Task: estimate the B3LYP result for orthorhombic AuLaS2 (Pmma, #51).
Answer: calculated largest energy gap near the Fermi level 1.224 eV and calculated E_LUMO − E_HOMO 1.224 eV

Q: What does r²SCANh give for a Mg atom occupying a Tl lattice site (Mg_Tl) in tetragonal SnMnTl2Te4 (I-42m, #121) (1 in 8) (remark: not the ground state)?
A: The calculated largest energy gap near the Fermi level is 0.702 eV, the calculated E_LUMO − E_HOMO is 0.702 eV, the net spin magnetic moment per cell is 19 μB and the maximum site-projected spin moment is 4.588 μB.

Q: What does HSE06 hybrid DFT give for a Br atom occupying a F lattice site (Br_F) (site 1 of 2) in tetragonal TaAgF6 (P4_2/mcm, #132) (1 in 24)?
A: The calculated largest energy gap near the Fermi level is 4.457 eV and the calculated E_LUMO − E_HOMO is 4.457 eV.

Q: What does r2SCAN meta-GGA give for a Mg atom occupying an Al lattice site (Mg_Al) in orthorhombic AlGa3P2As2 (Amm2, #38) (1 in 4)?
A: The calculated largest energy gap near the Fermi level is 1.539 eV and the calculated E_LUMO − E_HOMO is 0.000 eV.